Computed values

| formula | symmetry | functional | remark | formation energy referenced to the Cm phases of SnPt2SSe5 and SnPt2STe5 [meV per atom] |
|---|---|---|---|---|
| SnPt2STe3Se2 | Cm | r²SCAN+D3(BJ) | doubtful: the cell and its end members may not have kept one structure | 26.52 |